Calculated properties

crystal  symmetry  theory  result
BaLaNi$_{2}$  Amm2  r²SCAN  electrons per atom (filled shells, Ni 3d) 9.0; band centre from the Fermi level (filled shells, Ni 3d) -1.72 eV
Ca2Rh5GaB2  P4/mbm  r²SCAN  energy of formation -0.68 eV per atom